Q: What does PET-OMAD-S (machine-learned potential) give for Sn3Ge7C2 in #8 (remark: doubtful: it relaxed to a cell whose proportions differ from the given one's by over 8%)?
A: The enthalpy of formation is 0.4 eV per atom.

Task: estimate the BLYP result for the potassium molybdenum fluoride K2MoF6 in #164.
Answer: enthalpy of formation -2.9 eV per atom

Task: estimate the PBEsol result for intermetallic Cd4Co in #72.
Answer: enthalpy of formation 0.2 eV per atom

Task: estimate the WC result for RbSrRhF6 in F-43m.
Answer: enthalpy of formation -2.5 eV per atom